| Compound | Space group | Functional | Result |
|---|---|---|---|
| Lu2CoGa3 | P-3m1 | r²SCAN | states at the Fermi level 0.28 per eV per atom |
| W2MnRh9 | P4/mmm | r²SCAN | energy of formation -0.28 eV/atom |
| Sc3Zr3In2 | Pmmm | r²SCAN | elastic constant (C44) 68.0 GPa; elastic constant (C55) 62.3 GPa; elastic constant (C66) 58.2 GPa |
| C14H26N2O8 | C2 | r²SCAN+rVV10 | volume 8.2 Å³/atom |